formula  space group  case  functional  remark  isotropic ²⁷Al hyperfine coupling a [MHz]  axial ²⁷Al hyperfine coupling b (A∥ = a + 2b) [MHz]
wurtzite AlN  P63mc, No. 186  complex of a Ca substitutional on Al and a Ga substitutional on Al, charge 0, spin 1/2, about C1 symmetry, nucleus: Al with 4 N at 1.86 to 1.93 Å, 1.93 Å from the atom with the most spin  r2SCAN on HSE06 geometries  the isotropic part lacks core polarization  -21.5  0.69
θ-Al2O3  -  complex of a F substitutional on O and a Mg substitutional on Al, charge -1, spin 1/2, on the O site with 3 Al at a mean 1.83 Å and the Al site with 6 O at a mean 1.93 Å, about C1 symmetry, nucleus: Al with 4 O at 1.74 to 1.84 Å, 2.63 Å from the atom with the most spin  r2SCAN on HSE06 geometries  this charge is never the stable one; the isotropic part lacks core polarization  160  13.4